Calculated properties

Task: estimate the DD-PBE0 on HSE06 geometries result for a nearest-neighbor Sc(Zr)–Nb(Zr) pair in monoclinic ZrO2 (charge -1, spin 1/2, about C1 symmetry, nucleus: Zr with 7 O at 2.04 to 2.29 Å, 3.41 Å from the atom with the most spin) (remark: not checked against measurements).
Answer: ⁹¹Zr quadrupole coupling constant CQ -24.4 MHz